[PBEsol] Ba8Cu3Au3Zn2 in Fmm2, ordered, space group Fmm2, 100% unlike pairs: D(E) averaged from about 0.4 eV below to about 0.4 eV above E_F = 0.760 states/eV per atom
[HISS] IrCoNi2Si8 in R-3m, at 6 GPa: D(E) averaged from about 0.4 eV below to about 0.4 eV above E_F = 0.134 states/eV per atom